formula	space group	theory	mean distance from Hg to its 5 nearest neighbours [Å]
Mg4La2ZnHg3	Amm2	PBEsol	2.811